Simulation summary

formula & case & functional & remark & energy relative to the polar orthorhombic Pca2_1 film [meV per formula unit] \\
\hline
Hf₀.₅Zr₀.₅O₂ (Pca2₁) & clamped to the polar phase's (101) plane at 0% biaxial strain, in its own lowest orientation, one quasi-random Hf16Zr16O64 cell & DFT-PBEsol & not checked against measurements & 0.0 \\